Simulation summary

the gas-phase reaction Mg(OAc)2 → Mg(OAc) + OAc; CCSD(T)//PBE0-D3(BJ) (remark: not checked against measurements; the program warned about an electronic state); bond dissociation enthalpy at 298 K: 548.3 kJ/mol